r2SCAN meta-GGA predicts that Y5RhZn4 in P4/mmm, tetragonal has an electric field gradient (EFG) V_zz at rhodium nuclei of -0.48 ×10²¹ V/m² and a Rh-site field-gradient asymmetry parameter of 0.00.
r²SCAN+rVV10 predicts that Tl3Bi2CrSe6 in C2/m, monoclinic has an electric field gradient (EFG) V_zz at bismuth nuclei of 3.17 ×10²¹ V/m², a Bi-site field-gradient asymmetry parameter of 0.32, an abs(C_Q) for Bi of 32.4 MHz, a highest nuclear quadrupole resonance frequency of bismuth of 5.35 MHz, an electric field gradient (EFG) V_zz at chromium nuclei of 1.20 ×10²¹ V/m² and a Cr-site field-gradient asymmetry parameter of 0.10.
r2SCAN meta-GGA gives NbFe4Al in F-43m, cubic an electric field gradient (EFG) V_zz at niobium nuclei of 0.00 ×10²¹ V/m², an electric field gradient (EFG) V_zz at iron nuclei of -8.15 ×10²¹ V/m², a Fe-site field-gradient asymmetry parameter of 0.00 and an electric field gradient (EFG) V_zz at aluminum nuclei of 0.00 ×10²¹ V/m².
r2SCAN meta-GGA gives TbTl3 in Pm-3m an electric field gradient (EFG) V_zz at terbium nuclei of 0.00 ×10²¹ V/m², an electric field gradient (EFG) V_zz at thallium nuclei of 29.2 ×10²¹ V/m² and a Tl-site field-gradient asymmetry parameter of 0.00.
r2SCAN meta-GGA predicts that PtGaAl4 in I4_1/amd, tetragonal has an electric field gradient (EFG) V_zz at gallium nuclei of 0.69 ×10²¹ V/m², a Ga-site field-gradient asymmetry parameter of 0.00, an abs(C_Q) for Ga of 2.86 MHz, a highest nuclear quadrupole resonance frequency of gallium of 1.43 MHz, an electric field gradient (EFG) V_zz at aluminum nuclei of -2.22 ×10²¹ V/m² and an Al-site field-gradient asymmetry parameter of 0.79.
r2SCAN meta-GGA predicts that Rh5Zn in C2/m has an electric field gradient (EFG) V_zz at zinc nuclei of -0.42 ×10²¹ V/m², a Zn-site field-gradient asymmetry parameter of 0.12, an abs(C_Q) for Zn of 1.25 MHz and a highest nuclear quadrupole resonance frequency of zinc of 0.374 MHz.
r²SCAN+rVV10 predicts that C22H22Cl2CuN2O8S2 in P-1, triclinic has an electric field gradient (EFG) V_zz at chlorine nuclei of 1.12 ×10²¹ V/m², a Cl-site field-gradient asymmetry parameter of 0.35, an abs(C_Q) for Cl of 2.22 MHz and a highest nuclear quadrupole resonance frequency of chlorine of 1.13 MHz.
r²SCAN+rVV10 predicts that SrPtBr4 in I-4m2, tetragonal has an electric field gradient (EFG) V_zz at strontium nuclei of -1.15 ×10²¹ V/m², a Sr-site field-gradient asymmetry parameter of 0.00, an abs(C_Q) for Sr of 8.46 MHz, a highest nuclear quadrupole resonance frequency of strontium of 1.41 MHz, an electric field gradient (EFG) V_zz at bromine nuclei of 39.7 ×10²¹ V/m² and a Br-site field-gradient asymmetry parameter of 0.58.